DFT results

Within rMS-RPBEl, Rh3NiGa2 (P-3m1) (+1.5% [0001]/[11-20] shear strain) is found to have a magnetization M of 0.3 μB/atom.
Within DFT-r2SCAN, Hf3ZrNb2N6 (P-6m2) is found to have a DOS within ~0.4 eV of E_F of 0.331 states/eV per atom.